Relaxed structures from a DFT study of Ir(Me-amd)(CO) adsorbed on Si-terminated IrSi(011) (axes b < a < c) precovered with 15.3 Si per nm²

They can include metastable forms and reference structures, such as a clean host or a free molecule. Learned potentials proposed many of the starting structures, and made any amorphous part.

A slab (C5H9Ir49N2OSi72), relaxed in rev-vdW-DF2 with the first 48 atoms held:
138
Lattice="13.176 0 0 -5.5698 11.9409 0 0 0 27.5" pbc="T T F"
Si 6.923 2.416 6
Si -0.296 2.818 6
Si 2.237 5.401 6
Si 8.194 5.803 6
Si -2.449 8.386 6
Si 3.507 8.788 6
Si 6.04 11.371 6
Si -1.179 11.774 6
Ir 0.398 0.6 6.788
Ir 4.62 2.107 6.788
Ir 8.888 3.585 6.788
Ir -0.066 5.092 6.788
Ir 4.201 6.571 6.788
Ir 8.423 8.078 6.788
Ir -0.485 9.556 6.788
Ir 3.737 11.063 6.788
Ir 6.696 0.194 7.05
Ir 10.963 1.672 7.05
Ir 2.009 3.179 7.05
Ir 6.277 4.657 7.05
Ir -2.677 6.164 7.05
Ir 1.59 7.643 7.05
Ir 5.812 9.15 7.05
Ir -3.096 10.628 7.05
Si 2.703 0.961 7.837
Si 8.66 1.364 7.837
Si 11.193 3.947 7.837
Si 3.973 4.349 7.837
Si 6.506 6.932 7.837
Si -0.713 7.334 7.837
Si 1.82 9.917 7.837
Si 7.777 10.319 7.837
Si 12.434 0.724 8.916
Si 5.215 1.126 8.916
Si 7.747 3.709 8.916
Si 0.528 4.111 8.916
Si 3.061 6.694 8.916
Si 9.018 7.096 8.916
Si -1.625 9.68 8.916
Si 4.331 10.082 8.916
Ir 10.131 0.415 9.704
Ir 1.222 1.894 9.704
Ir 5.444 3.401 9.704
Ir 9.712 4.879 9.704
Ir 0.758 6.386 9.704
Ir 5.025 7.864 9.704
Ir -3.929 9.371 9.704
Ir 0.339 10.849 9.704
Ir 2.44 8.965 9.944
Ir 6.632 10.458 9.937
Ir 3.312 0.001 10.003
Ir 7.53 1.497 10.003
Ir -1.352 2.992 9.993
Ir 2.828 4.475 9.965
Ir 7.116 5.969 9.99
Ir -1.853 7.474 9.976
Si 0.16 8.622 10.642
Si 3.472 2.292 10.702
Si 9.545 2.648 10.668
Si -1.199 5.269 10.717
Si 4.809 5.633 10.723
Si 7.294 8.262 10.669
Si -4.569 11.601 10.734
Si 2.628 11.22 10.756
Si 0.1 1.967 11.833
Si 6.028 2.323 11.821
Si 8.549 4.949 11.841
Si 1.329 5.312 11.797
Si 3.884 7.934 11.811
Si -3.382 8.309 11.823
Si -0.823 10.889 11.838
Si 5.126 11.361 11.831
Ir 1.565 7.616 12.458
Ir 10.943 1.683 12.644
Ir 6.2 4.641 12.554
Ir 5.817 9.126 12.57
Ir -3.14 10.574 12.578
Ir 6.716 0.113 12.684
Ir 4.082 1.145 12.703
Ir 8.26 2.678 12.676
Ir -2.695 6.134 12.662
Ir 7.825 7.139 12.72
Ir -1.109 8.591 12.673
Ir 2.022 3.15 12.772
Ir -0.626 4.179 12.806
Ir 3.592 5.706 12.836
Ir 3.207 10.125 12.884
Ir 7.43 11.678 12.861
Si -0.325 6.491 13.539
Si 4.404 3.422 13.572
Si 10.23 3.899 13.639
Si 8.139 9.431 13.604
Si 0.841 9.789 13.574
Si 9.026 0.523 13.662
Si 1.87 0.797 13.694
Si 5.559 6.892 13.659
Si 12.071 1.225 14.692
Si 2.172 6.708 14.658
Si 4.796 9.557 14.676
Si 0.715 2.881 14.87
Si 2.637 4.348 15.018
Si 6.311 4.603 15.021
Si 10.122 6.51 15.046
Si -2.899 10.34 15.02
Si 6.404 0.069 15.115
Si 8.18 3.176 15.076
Si 4.415 1.305 15.188
Si 7.953 7.388 15.22
Si -1.329 8.471 15.176
Si 2.625 8.913 15.241
Si 6.674 10.836 15.227
Si -0.835 4.6 15.263
Si 8.489 0.98 15.938
Si 2.361 0.544 16.041
Si 0.125 6.612 15.996
Si 5.845 6.73 16.034
Si 4.556 3.452 16.117
Si 0.589 9.835 16.096
Ir 10.135 4.264 16.176
Si 8.372 9.489 16.158
Si 10.615 1.949 16.457
C 8.671 4.624 17.387
N 11.51 2.034 18.023
N -1.876 4.354 18.029
H -2.25 6.406 18.141
H 5.989 11.889 18.131
O 7.918 4.836 18.239
H -0.048 0.711 18.466
C 12.04 0.804 18.622
C -1.403 3.248 18.576
C -1.757 5.631 18.737
H -0.708 5.938 18.869
H 11.814 0.746 19.697
H 0.307 2.623 19.71
H -2.25 5.587 19.723
C -0.565 3.281 19.824
H -0.21 4.289 20.051
H -1.145 2.917 20.687

A slab (C5H9Ir49N2OSi72), relaxed in rev-vdW-DF2 with the first 48 atoms held:
138
Lattice="13.176 0 0 -5.5698 11.9409 0 0 0 27.5" pbc="T T F"
Si 6.923 2.416 6
Si -0.296 2.818 6
Si 2.237 5.401 6
Si 8.194 5.803 6
Si -2.449 8.386 6
Si 3.507 8.788 6
Si 6.04 11.371 6
Si -1.179 11.774 6
Ir 0.398 0.6 6.788
Ir 4.62 2.107 6.788
Ir 8.888 3.585 6.788
Ir -0.066 5.092 6.788
Ir 4.201 6.571 6.788
Ir 8.423 8.078 6.788
Ir -0.485 9.556 6.788
Ir 3.737 11.063 6.788
Ir 6.696 0.194 7.05
Ir 10.963 1.672 7.05
Ir 2.009 3.179 7.05
Ir 6.277 4.657 7.05
Ir -2.677 6.164 7.05
Ir 1.59 7.643 7.05
Ir 5.812 9.15 7.05
Ir -3.096 10.628 7.05
Si 2.703 0.961 7.837
Si 8.66 1.364 7.837
Si 11.193 3.947 7.837
Si 3.973 4.349 7.837
Si 6.506 6.932 7.837
Si -0.713 7.334 7.837
Si 1.82 9.917 7.837
Si 7.777 10.319 7.837
Si 12.434 0.724 8.916
Si 5.215 1.126 8.916
Si 7.747 3.709 8.916
Si 0.528 4.111 8.916
Si 3.061 6.694 8.916
Si 9.018 7.096 8.916
Si -1.625 9.68 8.916
Si 4.331 10.082 8.916
Ir 10.131 0.415 9.704
Ir 1.222 1.894 9.704
Ir 5.444 3.401 9.704
Ir 9.712 4.879 9.704
Ir 0.758 6.386 9.704
Ir 5.025 7.864 9.704
Ir -3.929 9.371 9.704
Ir 0.339 10.849 9.704
Ir -1.376 2.971 9.931
Ir 3.332 0.03 9.998
Ir 7.525 1.513 10.001
Ir 2.819 4.492 9.959
Ir 7.106 5.963 10.044
Ir -1.827 7.48 9.958
Ir 2.443 8.958 9.995
Ir 6.642 10.441 9.984
Si 3.467 2.329 10.707
Si 9.525 2.662 10.668
Si 0.177 8.603 10.703
Si 2.596 11.242 10.749
Si -4.53 11.623 10.658
Si -1.149 5.217 10.799
Si 4.811 5.619 10.756
Si 7.27 8.251 10.754
Si 0.115 2.056 11.804
Si 8.531 4.926 11.827
Si -3.361 8.347 11.802
Si -0.798 11.018 11.814
Si 5.113 11.259 11.784
Si 6.023 2.47 11.853
Si 1.325 5.479 11.857
Si 3.915 7.973 11.853
Ir 11.003 1.61 12.493
Ir -2.718 6.173 12.454
Ir -3.104 10.637 12.552
Ir 6.669 0.25 12.682
Ir 4.033 1.272 12.748
Ir 1.611 7.732 12.727
Ir -1.097 8.721 12.728
Ir 7.43 11.638 12.701
Ir 8.361 2.647 12.764
Ir 1.939 3.267 12.779
Ir 3.627 5.726 12.827
Ir 7.856 7.175 12.839
Ir 5.823 9.169 12.782
Ir 3.183 10.218 12.843
Ir 6.278 4.674 12.866
Ir -0.662 4.381 13.156
Si 1.772 0.89 13.552
Si 4.32 3.498 13.649
Si 8.226 9.452 13.591
Si 0.822 9.997 13.56
Si 9.139 0.47 13.651
Si -0.4 6.671 13.652
Si 5.556 6.886 13.699
Si 10.413 3.45 13.852
Si 11.999 0.855 14.597
Si 7.969 4.022 14.747
Si 9.476 5.919 14.65
Si 0.687 3.389 14.864
Si 6.198 0.479 15.048
Si -2.96 10.491 15.001
Si 6.464 10.519 15.042
Si 2.56 4.738 15.058
Si 1.769 6.958 15.061
Si 4.876 8.866 15.085
Si 2.574 9.129 15.107
Si -1.052 9.103 15.217
Si 4.09 1.491 15.289
Si 8.161 1.722 15.393
Si 5.915 4.84 15.37
Si 7.895 7.445 15.384
Si -1.566 5.278 15.479
Si 1.962 0.674 15.875
Si 8.368 9.572 16.142
Si 11.103 3.142 16.218
Si -0.316 7.088 16.231
Si 0.771 10.324 16.155
Si 4.206 3.61 16.328
Si 5.779 6.995 16.319
Ir -0.085 1.907 16.502
N 10.268 2.717 17.752
H 9.193 4.507 17.793
C 0.702 2.931 17.911
N 11.734 0.92 17.973
H 8.178 3.081 18.082
C 10.622 1.523 18.331
C 9.169 3.523 18.285
H 5.914 10.762 18.271
H 7.573 11.381 18.394
C 6.529 11.608 18.63
O 1.166 3.602 18.731
H 4.045 11.776 19.191
H 8.701 1.353 19.315
C 9.703 0.917 19.358
H 9.283 3.685 19.367
H 6.424 11.673 19.726
H 10.1 1.062 20.376

A slab (C5H9Ir49N2OSi72), relaxed in rev-vdW-DF2 with the first 48 atoms held:
138
Lattice="13.176 0 0 -5.5698 11.9409 0 0 0 27.5" pbc="T T F"
Si 6.923 2.416 6
Si -0.296 2.818 6
Si 2.237 5.401 6
Si 8.194 5.803 6
Si -2.449 8.386 6
Si 3.507 8.788 6
Si 6.04 11.371 6
Si -1.179 11.774 6
Ir 0.398 0.6 6.788
Ir 4.62 2.107 6.788
Ir 8.888 3.585 6.788
Ir -0.066 5.092 6.788
Ir 4.201 6.571 6.788
Ir 8.423 8.078 6.788
Ir -0.485 9.556 6.788
Ir 3.737 11.063 6.788
Ir 6.696 0.194 7.05
Ir 10.963 1.672 7.05
Ir 2.009 3.179 7.05
Ir 6.277 4.657 7.05
Ir -2.677 6.164 7.05
Ir 1.59 7.643 7.05
Ir 5.812 9.15 7.05
Ir -3.096 10.628 7.05
Si 2.703 0.961 7.837
Si 8.66 1.364 7.837
Si 11.193 3.947 7.837
Si 3.973 4.349 7.837
Si 6.506 6.932 7.837
Si -0.713 7.334 7.837
Si 1.82 9.917 7.837
Si 7.777 10.319 7.837
Si 12.434 0.724 8.916
Si 5.215 1.126 8.916
Si 7.747 3.709 8.916
Si 0.528 4.111 8.916
Si 3.061 6.694 8.916
Si 9.018 7.096 8.916
Si -1.625 9.68 8.916
Si 4.331 10.082 8.916
Ir 10.131 0.415 9.704
Ir 1.222 1.894 9.704
Ir 5.444 3.401 9.704
Ir 9.712 4.879 9.704
Ir 0.758 6.386 9.704
Ir 5.025 7.864 9.704
Ir -3.929 9.371 9.704
Ir 0.339 10.849 9.704
Ir 3.32 0.014 10.009
Ir 7.531 1.502 9.996
Ir -1.352 3.004 9.994
Ir 2.825 4.494 9.994
Ir 7.108 5.961 10.03
Ir -1.836 7.5 10.018
Ir 2.429 8.935 9.985
Ir 6.64 10.463 9.951
Si 3.481 2.315 10.708
Si 9.521 2.642 10.663
Si -1.181 5.3 10.688
Si 4.829 5.619 10.738
Si 7.285 8.276 10.7
Si 0.194 8.597 10.735
Si -4.558 11.603 10.721
Si 2.621 11.22 10.754
Si 0.164 2.009 11.838
Si 6.064 2.47 11.85
Si 8.537 4.993 11.802
Si 3.887 7.976 11.843
Si -3.365 8.344 11.842
Si -0.791 10.966 11.829
Si 5.148 11.366 11.811
Si 1.365 5.484 11.85
Ir 11.017 1.676 12.605
Ir 5.831 9.189 12.637
Ir -3.108 10.617 12.608
Ir 6.722 0.23 12.687
Ir 4.092 1.215 12.72
Ir -0.58 4.202 12.726
Ir -2.667 6.166 12.664
Ir 7.843 7.162 12.741
Ir 8.353 2.668 12.78
Ir 3.659 5.735 12.798
Ir -1.08 8.697 12.753
Ir 2.041 3.237 12.851
Ir 6.313 4.681 12.912
Ir 1.629 7.701 12.891
Ir 3.223 10.212 12.855
Ir 7.457 11.699 12.851
Si 10.31 3.895 13.325
Si 9.128 0.496 13.615
Si 1.895 0.825 13.592
Si 4.389 3.474 13.616
Si -0.437 6.547 13.59
Si 8.166 9.451 13.584
Si 0.856 9.973 13.594
Si 5.577 6.94 13.662
Si 11.974 1.275 14.745
Si 7.929 4.074 14.774
Si 2.467 4.569 14.902
Si 4.983 9.129 14.917
Si 9.748 5.693 15.049
Si -2.949 10.501 15.042
Si 6.474 0.443 15.112
Si 0.999 2.444 15.118
Si -0.33 4.429 15.077
Si 2.635 8.967 15.073
Si 4.383 1.507 15.22
Si 1.671 6.819 15.206
Si 8.073 7.377 15.211
Si -1.031 9.087 15.243
Si 6.631 10.8 15.159
Si 5.865 4.979 15.417
Si 8.417 1.797 15.5
Si 2.378 0.722 16.148
Si -0.562 6.831 16.1
Si 8.413 9.521 16.148
Si 0.875 10.222 16.141
Si 5.903 7.2 16.203
Si 4.17 3.632 16.294
Si 10.612 2.577 16.368
Ir -1.94 4.877 16.784
H 9.91 0.22 17.726
N 11.147 1.887 17.951
C 9.929 5.495 18.021
H 6.032 11.735 18.068
C 10.796 0.51 18.308
N -0.772 3.812 18.287
H 1.311 4.213 18.415
C -1.022 2.553 18.591
O 9.106 5.877 18.741
H 0.228 5.569 18.805
C 0.362 4.488 18.913
H 0.885 1.934 19.341
H 10.538 0.425 19.374
C -0.177 1.831 19.606
H 12.768 0.764 19.655
H 0.45 4.253 19.984
H -0.314 2.263 20.608

A slab (C5H9Ir49N2OSi72), relaxed in rev-vdW-DF2 with the first 48 atoms held:
138
Lattice="13.176 0 0 -5.5698 11.9409 0 0 0 27.5" pbc="T T F"
Si 6.923 2.416 6
Si -0.296 2.818 6
Si 2.237 5.401 6
Si 8.194 5.803 6
Si -2.449 8.386 6
Si 3.507 8.788 6
Si 6.04 11.371 6
Si -1.179 11.774 6
Ir 0.398 0.6 6.788
Ir 4.62 2.107 6.788
Ir 8.888 3.585 6.788
Ir -0.066 5.092 6.788
Ir 4.201 6.571 6.788
Ir 8.423 8.078 6.788
Ir -0.485 9.556 6.788
Ir 3.737 11.063 6.788
Ir 6.696 0.194 7.05
Ir 10.963 1.672 7.05
Ir 2.009 3.179 7.05
Ir 6.277 4.657 7.05
Ir -2.677 6.164 7.05
Ir 1.59 7.643 7.05
Ir 5.812 9.15 7.05
Ir -3.096 10.628 7.05
Si 2.703 0.961 7.837
Si 8.66 1.364 7.837
Si 11.193 3.947 7.837
Si 3.973 4.349 7.837
Si 6.506 6.932 7.837
Si -0.713 7.334 7.837
Si 1.82 9.917 7.837
Si 7.777 10.319 7.837
Si 12.434 0.724 8.916
Si 5.215 1.126 8.916
Si 7.747 3.709 8.916
Si 0.528 4.111 8.916
Si 3.061 6.694 8.916
Si 9.018 7.096 8.916
Si -1.625 9.68 8.916
Si 4.331 10.082 8.916
Ir 10.131 0.415 9.704
Ir 1.222 1.894 9.704
Ir 5.444 3.401 9.704
Ir 9.712 4.879 9.704
Ir 0.758 6.386 9.704
Ir 5.025 7.864 9.704
Ir -3.929 9.371 9.704
Ir 0.339 10.849 9.704
Ir 3.334 0.019 9.986
Ir 7.527 1.509 9.996
Ir -1.379 2.989 9.96
Ir 2.836 4.511 9.955
Ir 7.118 5.965 10.019
Ir -1.851 7.479 10.043
Ir 2.421 8.942 9.984
Ir 6.647 10.452 9.966
Si -4.516 11.604 10.63
Si 3.498 2.319 10.677
Si 9.507 2.669 10.682
Si -1.184 5.267 10.736
Si 4.84 5.608 10.748
Si 7.318 8.237 10.733
Si 0.179 8.602 10.738
Si 2.604 11.223 10.769
Si 0.068 2.02 11.78
Si 8.584 5.004 11.844
Si 1.325 5.484 11.841
Si 3.812 7.933 11.818
Si -0.819 10.97 11.821
Si 5.086 11.308 11.789
Si 6.027 2.475 11.857
Si -3.386 8.299 11.905
Ir 10.968 1.639 12.54
Ir 5.784 9.117 12.534
Ir -3.161 10.632 12.544
Ir 1.991 3.159 12.574
Ir 7.367 11.644 12.627
Ir 6.688 0.225 12.677
Ir 4.077 1.23 12.71
Ir -1.136 8.683 12.736
Ir 8.313 2.685 12.774
Ir 3.562 5.692 12.797
Ir 1.587 7.749 12.814
Ir -0.574 4.258 12.861
Ir 6.25 4.709 12.863
Ir -2.654 6.112 12.91
Ir 7.84 7.195 12.898
Ir 3.213 10.248 12.929
Si 1.773 0.894 13.465
Si 4.287 3.507 13.603
Si 10.321 3.748 13.56
Si 5.481 6.945 13.648
Si 8.031 9.539 13.619
Si 0.783 9.998 13.581
Si 9.121 0.546 13.671
Si -0.369 6.575 13.669
Si 12.103 0.81 14.583
Si 0.841 3.516 14.673
Si 4.82 9.303 14.741
Si 7.864 4.006 14.809
Si 9.094 6.005 14.882
Si 6.257 0.576 15.047
Si -3.105 10.551 15.017
Si 2.597 4.969 15.059
Si 4.153 1.6 15.24
Si -1.168 9.207 15.16
Si 2.466 9.18 15.163
Si 1.604 7.054 15.257
Si 5.837 4.96 15.363
Si 8.221 1.775 15.506
Si 11.491 3.494 15.547
Si 7.565 7.6 15.478
Si -1.89 5.827 15.579
Si 2.024 0.811 15.772
Si 6.116 10.88 15.92
Si 5.352 7.198 16.138
Si 8.181 9.702 16.134
Si 0.639 10.421 16.133
Si 4.14 3.709 16.318
Ir 0.038 2.08 16.386
Si -0.429 7.38 16.465
H 3.442 11.068 16.879
N 5.416 11.332 17.516
C 0.643 3.315 17.716
C 4.016 11.022 17.814
N 12.89 0.548 18.136
H 3.883 10.014 18.244
O 0.961 4.167 18.432
H 3.578 11.774 18.487
C 6.234 11.837 18.482
H 1.693 0.958 18.686
C 0.738 0.716 19.169
H -4.688 11.737 19.756
H 0.494 1.539 19.863
C 5.924 11.54 19.927
H 4.899 11.188 20.069
H 6.596 10.742 20.284
H 11.662 0.479 20.562

A slab (C5H9Ir49N2OSi72), relaxed in rev-vdW-DF2 with the first 48 atoms held:
138
Lattice="13.176 0 0 -5.5698 11.9409 0 0 0 27.5" pbc="T T F"
Si 6.923 2.416 6
Si -0.296 2.818 6
Si 2.237 5.401 6
Si 8.194 5.803 6
Si -2.449 8.386 6
Si 3.507 8.788 6
Si 6.04 11.371 6
Si -1.179 11.774 6
Ir 0.398 0.6 6.788
Ir 4.62 2.107 6.788
Ir 8.888 3.585 6.788
Ir -0.066 5.092 6.788
Ir 4.201 6.571 6.788
Ir 8.423 8.078 6.788
Ir -0.485 9.556 6.788
Ir 3.737 11.063 6.788
Ir 6.696 0.194 7.05
Ir 10.963 1.672 7.05
Ir 2.009 3.179 7.05
Ir 6.277 4.657 7.05
Ir -2.677 6.164 7.05
Ir 1.59 7.643 7.05
Ir 5.812 9.15 7.05
Ir -3.096 10.628 7.05
Si 2.703 0.961 7.837
Si 8.66 1.364 7.837
Si 11.193 3.947 7.837
Si 3.973 4.349 7.837
Si 6.506 6.932 7.837
Si -0.713 7.334 7.837
Si 1.82 9.917 7.837
Si 7.777 10.319 7.837
Si 12.434 0.724 8.916
Si 5.215 1.126 8.916
Si 7.747 3.709 8.916
Si 0.528 4.111 8.916
Si 3.061 6.694 8.916
Si 9.018 7.096 8.916
Si -1.625 9.68 8.916
Si 4.331 10.082 8.916
Ir 10.131 0.415 9.704
Ir 1.222 1.894 9.704
Ir 5.444 3.401 9.704
Ir 9.712 4.879 9.704
Ir 0.758 6.386 9.704
Ir 5.025 7.864 9.704
Ir -3.929 9.371 9.704
Ir 0.339 10.849 9.704
Ir 3.318 0.019 10.019
Ir 7.528 1.5 9.99
Ir -1.349 3.004 9.978
Ir 2.827 4.495 9.989
Ir 7.107 5.966 10.03
Ir -1.831 7.504 10.015
Ir 2.435 8.937 9.985
Ir 6.642 10.458 9.968
Si 9.52 2.643 10.639
Si 3.473 2.322 10.729
Si -1.172 5.297 10.68
Si 4.829 5.623 10.735
Si 7.274 8.28 10.722
Si 0.201 8.588 10.75
Si 2.616 11.22 10.744
Si -4.561 11.612 10.742
Si 0.19 2.04 11.846
Si 6.057 2.461 11.847
Si 8.53 5.002 11.789
Si -3.355 8.37 11.84
Si -0.803 10.966 11.833
Si 5.141 11.332 11.793
Si 1.369 5.477 11.866
Si 3.93 7.998 11.86
Ir 10.987 1.648 12.52
Ir -2.668 6.162 12.621
Ir -3.105 10.643 12.648
Ir 6.721 0.222 12.677
Ir 4.087 1.213 12.742
Ir -0.588 4.2 12.739
Ir 8.359 2.655 12.754
Ir 3.701 5.76 12.805
Ir 7.858 7.173 12.752
Ir -1.083 8.684 12.768
Ir 5.864 9.241 12.761
Ir 3.213 10.201 12.834
Ir 2.077 3.276 12.862
Ir 6.341 4.673 12.907
Ir 1.636 7.692 12.872
Ir 7.468 11.765 12.908
Si 10.296 3.896 13.284
Si 9.115 0.479 13.605
Si 1.873 0.888 13.633
Si 4.424 3.473 13.625
Si -0.441 6.499 13.607
Si 8.204 9.458 13.596
Si 0.845 9.959 13.585
Si 5.608 6.925 13.682
Si 11.711 1.1 14.689
Si 8.008 4.046 14.756
Si 2.649 4.662 14.941
Si -0.666 3.682 15.048
Si 9.796 5.688 15.024
Si 2.617 8.92 15.046
Si 4.965 8.973 15.036
Si 6.474 0.397 15.1
Si -2.928 10.529 15.066
Si 6.566 10.675 15.093
Si 4.415 1.503 15.238
Si 1.637 6.792 15.21
Si 8.13 7.382 15.219
Si 1.389 2.624 15.265
Si -1.024 9.058 15.278
Si 5.976 4.944 15.409
Si 8.414 1.766 15.506
Si -0.61 6.727 15.991
Si 0.897 10.198 16.138
Si 8.421 9.539 16.16
Si 2.452 0.715 16.277
Si 4.306 3.635 16.32
Si 5.996 7.129 16.262
Si 10.544 2.534 16.464
Ir -1.926 4.808 16.766
H 10.189 0.034 17.611
N 11.227 1.815 17.958
C 10.044 5.581 18.015
H 6.286 11.719 18.177
C 10.961 0.412 18.296
N -0.707 3.764 18.255
H 0.586 5.402 18.348
C -0.96 2.518 18.597
H 1.349 3.868 18.82
O 9.289 6.049 18.758
C 0.421 4.46 18.879
H 0.713 1.315 19.167
H 10.576 0.31 19.322
C -0.149 1.813 19.647
H 0.214 4.696 19.938
H 12.442 1.044 20.162
H 0.238 2.514 20.393
